DFT results

| Formula | Symmetry | System | Method | Remark | Result |
|---|---|---|---|---|---|
| Pb₂HgMgAs₄ | I4̄ | (001) biaxial strain, ε = +1% | TM | - | atomic volume 29.4 Å³/atom |
| Mg₃AsCl₃ | Pm | - | PBEsol | - | atomic volume 28.4 Å³/atom |
| La2Rh4NiAs3 | P-4m2 | - | LDA | - | calculated band gap 0.00 eV |
| Ru₂Cu₃Ti₅ | P3m1 | - | PET-OMat-S (machine-learned potential) | without LO-TO splitting | highest phonon wavenumber at q = 0 (without LO–TO splitting) 253 cm-1 |
| IrCrTe | Cmcm | 4 GPa | PBEsol+DMFT | - | largest screened d-shell local moment in the paramagnetic phase 0.275 μ_B; largest instantaneous d-shell magnetic moment 2.061 μ_B; quasi-particle mass in units of the bare band mass 1.295 |
| VNi2Se6 | C2/m | - | rVV10 | - | min. optical phonon freq. at Γ (imag. as negative) -55.28 cm-1 |
| La₃O | P6₃22 | - | PBEsol | - | min. optical phonon freq. at Γ (imag. as negative) 38.95 cm-1 |
| Cd₆Mo | Fm3̄m | - | vdW-DF-cx | - | vL (polycrystal) 3.986 km/s; shear sound speed (polycrystalline) 2.132 km/s; Debye temperature from elastic constants 256.9 K |
| MnCo2Al | Fm-3m | - | r²SCAN | - | density of electronic states g(E) within roughly 0.2 eV on either side of the Fermi level 0.683 states/eV per atom; average electron speed at the Fermi level 2.276 10⁵ m/s; spin polarisation in the vicinity of the Fermi level -9.56 %; maximum site-projected spin moment 3.110 μ_B |
| ZnCu₂LiSc₄ | R3̄m | - | LDA | - | density of electronic states g(E) within roughly 0.2 eV on either side of the Fermi level 1.004 states/eV per atom |
| AlZnAgPd | P4̄3m | - | MACE-MPA-0 (machine-learned potential) | - | B0 109 GPa |
| Co₃FeSc₂ | R3̄m | (0001) biaxial strain, ε = +1.6% | HSE06 | - | net magnetic moment μ 0.86 μ_B/atom |